hexagonal gallium phosphide, point defect Ti_Ga, sublattice concentration 1/18 / BLYP (remark: doubtful: it includes the strain energy of another functional's geometry) / substitution energy E_sub 0.00 eV
Mg5Cu4Zn (space group P4/mmm) / MACE-MPA-0 (machine-learned potential) / incompressibility 60 GPa
Co₂ZrHf₂Si₃ (space group #63), neutral point defect v_Si (next to 3 Co, 4 Hf, 1 Si and 1 Zr), 48 atoms per supercell, pure elements as reference / r2SCAN+SOC / formation energy E_f 3.33 eV
MgFe2 (space group P63/mmc), (10-10) surface, 12.4 Å film / r²SCAN / surface energy per unit area 1.44 J m-2
ScTaCo2Bi2 (space group Pmn21), (100) surface, 8.6 Å film / HSE06 / calculated direct band gap 0.680 eV
Al₂Cu₂NiPtTa₂ (space group #115) / SG4 / volume per atom 14.1 Å³ per atom
SrAg2SnS3Se (space group P1), Bi substituting for Sn, 1 in 4 / r2SCAN-L (remark: doubtful: it includes the strain energy of another functional's geometry) / substitution energy E_sub 1.29 eV
CoRuNb, thin film exposing the (11-20) face, t ≈ 8 Å, outermost Co atoms replaced with Cu / HSE06 / DOS within ~0.2 eV of E_F 0.601 states/eV per atom
PdBaGe₃ (1 0 0) (space group #107), 9.1 Å thick film / HSE06 (remark: doubtful) / DOS within ~0.2 eV of E_F 0.318 states/eV per atom
ScK₃H₂F₄ (space group #12) / GGA-PBEsol (remark: doubtful) / electron band mass 6.56 m₀
Zn₃Au₂PdZr₃ (space group #189), neutral point defect v_Zr, 27 atoms per supercell, pure elements as reference / GGA-PBEsol / formation energy E_f 2.70 eV
RhCo₇W (space group #44) / r2SCAN+rVV10 / DOS within ~0.4 eV of E_F 0.978 states/eV per atom / spin polarisation in the vicinity of the Fermi level -51.21 % / max. atomic spin moment m_s 1.778 Bohr magnetons
Sc2SbS (space group R3m), (11-20) surface, 5.6 Å film / LDA / vacuum work function 4.14 eV
FeUSi (0 1 0) (space group #62), 5.8 Å thick film / SOGGA / DOS within ~0.2 eV of E_F 1.809 states/eV per atom
Ga₃V₅ (space group #119), neutral point defect Va_V (next to 6 Ga and 6 V), calculated in a cell of 32 atoms / r²SCAN / DOS within ~0.4 eV of E_F 0.701 states/eV per atom
BaSbAsP (space group #5) / r²SCAN / ρ 5.187 g/cm^3 / mean distance to the closest neighbouring atom 2.626 Å / unit cell dimension a 10.24 Å / lattice parameter b 7.939 Å / lattice parameter c 6.238 Å / angle β between the conventional lattice vectors a and c 112.9 deg